Crystal  System  Functional  Remark  0 K thermochemical threshold energy [eV]
the gas-phase dissociative electron attachment e⁻ + Mo(iPrCp)2H → Mo(iPrCp)2⁻ + H  -  PBE0-D3(BJ)//ωB97X-D3(BJ)  not checked against measurements  2.04
gas-phase ion-pair formation e⁻ + GaMe2(OtBu) → GaMe(OtBu)⁺ + CH3⁻ + e⁻  -  PBE0-D3(BJ)//ωB97X-D3(BJ)  not checked against measurements  9.38
gas-phase dissociative electron attachment e⁻ + SbH2(tBu) → SbH2⁻ + tBu  -  PBE0-D3(BJ)//ωB97X-D3(BJ)  not checked against measurements  0.64
gas-phase ion-pair formation e⁻ + SnCl4(OMe2) → SnCl3(OMe2)⁺ + Cl⁻ + e⁻  -  ωB97M-V//ωB97X-D3(BJ)  not checked against measurements  6.80
the gas-phase dissociative ionization e⁻ + BeBr2 → BeBr + Br⁺ + 2 e⁻  -  r2SCAN-D4//ωB97X-D3(BJ)  not checked against measurements  16.55
the gas-phase ion-pair formation e⁻ + H3PO3 → HOPHO⁺ + OH⁻ + e⁻  parent molecule: phosphonic acid  B2GP-PLYP-D3(BJ)//ωB97X-D3(BJ)  not checked against measurements  11.50
gas-phase electron-impact dissociative ionization e + CF4 → CF3⁺ + F + 2e  -  ωB97M-V//ωB97X-D3(BJ)  -  14.51
WI + I⁻ channel of DEA to gaseous WI2  -  B2GP-PLYP-D3(BJ)//ωB97X-D3(BJ)  not checked against measurements  0.43